First-principles data

thermal Ru ALD on Ru(0001) using CpRu(CO)2Me and N2O, doses: 10 Pa for 2 s then 100 Pa for 10 s, with 5 s purges; a mean-field microkinetic model on optB88-vdW//rev-vdW-DF2 (worse than guessing on published processes) (remark: this model missed its lab check; the model has no sink for the precursor's carbon, so any that stays limits growth; no growth of Ru, with solid C favoured; that may be false, as this functional puts deposition too far uphill); net Ru growth per cycle (100 °C): 0.00 atoms/nm²; net Ru growth per cycle (200 °C): 0.00 atoms/nm²